| crystal | case | theory | remark | final-state energy minus the summed energies of the lone neutral dangling bond, gas-phase H2 and a hole at the GaN valence band edge [eV] |
|---|---|---|---|---|
| N dangling bond bonded to three Ga, close to the interface of Si3N4 on polar GaN faces | 0.8 Å into the GaN from interface 2, the N face, (000-1), of GaN against Si3N4, total charge +1, reaction: N-H + H on an anion → bare N + H2 | HISS | one path at one site in one model; the end was held apart, and is no minimum; a lower spin state wasn't relaxed; not checked against measurements | -0.57 |